DFT-r2SCAN run on triclinic Cs2La6Ge5Se7(001) slab (#1) finished: surface energy σ = 0.21 J m⁻²